B2GP-PLYP-D3(BJ)//ωB97X-D3(BJ) gives SnFCl → SnCl + F (gas phase) (remark: not checked against measurements) a BDE at 0 K of 5.06 eV.
harmonic transition-state theory on rev-vdW-DF2 predicts that SiHF3(ads) → SiF3(ads) + H(ads) on Si-terminated tetragonal WSi2(112) (remark: this method missed its lab check on barriers) has a decadic logarithm of the forward rate coefficient in s⁻¹ at 200 °C of 6.1, a decadic logarithm of the forward rate coefficient in s⁻¹ at 300 °C of 7.1, a decadic logarithm of the forward rate coefficient in s⁻¹ at 400 °C of 7.8, a log10 of the reverse rate constant in s⁻¹ at 300 °C, per site at unit coverages of -1.6 and a log10 of the reactive sticking coefficient at 300 °C of -6.3.
r²SCAN ΔSCF on r²SCAN+rVV10 geometries predicts that a surface Co atom (bonded to 9 Co, and to 2 F of the adsorbate; 0.2 Å above the adsorbate-free surface's top heavy atom; one of 2 alike) beside the adsorbed product of the step MoF6 → MoF5* + F* on bare (0001)-oriented cobalt surface (areal coverage of 1.19 per square nanometer) (remark: its lab check passed, but had no case like this; its calibration, in a metal, may not carry over; the product may have lower forms; about the mean of a spin-split line) has an E_B(Co 2p3/2) (E_F = 0, calibrated to one experimental line) of 778.33 eV.
r²SCAN+rVV10 predicts that the reaction Si-O + H2O → Si-OH + H-O of one molecule with one Si-O bond in amorphous carbon-doped silicon oxide (SiCOH) with a methyl/Si molar ratio of one third (represented by Si30C10O55H30) (at one 1.63 Å bond picked for a low product, with the attacked Si bonded to 3 O and 1 C, and the leaving O to 2 Si at an angle of 151° to the bond, with the molecule beside it, before it reacts) (remark: the glass is a bond-switching model) has a distance of the departing oxygen atom from the attacked silicon atom of 1.64 Å, a distance from the molecule-derived O to the attacked Si site of 2.47 Å, a distance of the transferred hydrogen atom from the molecule's oxygen atom of 0.97 Å and a distance of the transferred hydrogen atom from the leaving oxygen atom of 2.52 Å.
r²SCAN+rVV10 predicts that initially bare Cu(100), after adsorbing 7.9 I per nm² (1.01 nm² cell) (remark: a rebuilt layer, which a real surface needn't reach; from a provisional projection) has a mean I-Cu ICOHP for added iodine bonded to 2 Cu of -1.31 eV and a mean ICOBI per I–Cu bond, added I with 2 Cu neighbours of 0.22.
transition-state theory on HSE06-D3(BJ)//r²SCAN+rVV10 predicts that the reaction Ru(EtCp)(dmpd) → Ru(EtCp)* + dmpd* (Ru(EtCp)(dmpd) = (2,4-dimethylpentadienyl)(ethylcyclopentadienyl)ruthenium) on amorphous Ta2O5 with 4.7 OH per nm² (1.27 nm² cell, gas at 10 Pa) (remark: r2SCAN+rVV10 missed its lab check on sticking probabilities; a lower path may exist; one patch of a glass that a learned potential made; the slab has a lower form; with estimated vibrations) has a log10 of the rate constant from the adsorbed state in s⁻¹ at 250 °C of -14.0.
PBEsol + a Boltzmann size-effect model predicts that CrB-type YSi (grain-boundary-free, perfectly rough surfaces (p = 0), orientationally averaged) (remark: not checked against measurements; its bulk resistivity comes from a calculation that missed its lab check) has a ρ_film (5 nm, 295 K) of 72.5 μΩ-cm, a ρ_film (10 nm, 295 K) of 55.5 μΩ-cm, a ρ_film (20 nm, 295 K) of 46.6 μΩ-cm and a ρ_film (50 nm, 295 K) of 41.4 μΩ-cm.
optB88-vdW//rev-vdW-DF2 predicts that the reaction CH2NH* → CHNH* + H* on Si-terminated NbSi2(10-12) (remark: not checked against measurements) has a reaction energy with each species adsorbed separately of -0.05 eV.
RPBE gives a 2-atom Rh cluster on bare RuAl(110) (lowest form found, unreacted with the surface) (remark: the same calculation in r2SCAN+rVV10 missed its lab check) a binding energy per atom relative to isolated adatoms (positive = bound) of 0.14 eV, a ΔE for detaching one adatom to infinite separation on the surface of 0.28 eV, a formation energy per atom relative to the bulk metal of 0.51 eV and a cohesive energy per atom of the adsorbed cluster, including its bonding to the surface, vs. free atoms (positive = bound) of 4.47 eV.
r²SCAN gives a Zn atom (neighbours O at 1.84, 1.93 and 1.95 Å; nearest metal Zn at 2.82 Å; 2.22 Å from the defect) at an O vacancy (charge +1; the missing O was bonded to 1 In, 1 Ga and 2 Zn; nearest metals In at 1.8 Å, Zn at 2.2 Å, Zn at 2.6 Å, Ga at 3.0 Å and Ga at 3.6 Å) in amorphous mixed oxide of indium, gallium and zinc in the atomic proportions 3:1:2 (remark: a learned potential made the glass; this form is never the stable one in HSE06) a local s spin magnetization inside the PAW sphere of 0.004 electrons, an α minus β p-electron population in the atom's PAW sphere of 0.011 electrons and a spin-up minus spin-down d occupation in the atom's PAW sphere of 0.010 electrons.
r²SCAN ΔSCF predicts that an O atom (neighbours Zn at 1.94 Å (which has 4 O), In at 2.15 Å (5 O), Zn at 2.16 Å (5 O), In at 2.24 Å (5 O); 3.34 Å from the defect) at an O vacancy holding one H (charge +1; as H on metal; the missing O was bonded to 1 In and 2 Zn; nearest metals Zn at 2.0 Å, Zn at 2.2 Å, In at 2.5 Å, Zn at 3.0 Å and In at 3.1 Å) in amorphous mixed oxide of indium, gallium and zinc in the atomic proportions 2:1:3 (remark: not checked against measurements; a learned potential made the glass; without the cell's charged background, about 0.2 eV higher per unit of positive charge) has an O 1s XPS binding energy shift vs. the mean over O atoms in the defect-free film of -0.32 eV.
r²SCAN+rVV10 gives the reaction O-TaCl4* + ZnEt2 → O-TaEtCl3* + ZnEtCl (ligand swap with a co-reactant; following O-H* + TaCl5 → O-TaCl4* + HCl; the grafted Ta is bonded to one O and one OH of the surface) on OH-terminated α-cristobalite SiO2(101), 4.9 single SiOH/nm² (1.63 nm² surface cell) (remark: not checked against measurements) a ΔE_ads before reaction (negative if bound) of -0.71 eV, an energy of the separated products relative to the separated reactants of -0.14 eV, an overall reaction energy at the best site found, separated reactants to separated products of -0.33 eV, an energy of the adsorbed products relative to the separated reactants, before desorption of -1.04 eV and an energy cost of desorbing the gaseous product from the surface of 0.90 eV.